Simulation summary

1. RbKCu<sub>2</sub>Te<sub>2</sub> (P2/m, No. 10): r2SCAN G-modulus 9 GPa, elastic modulus 23 GPa
2. HgIn<sub>4</sub>Te<sub>2</sub>Se (P2/m, No. 10), (111)-oriented surface: r²SCAN+rVV10 surface energy 0.40 J/m²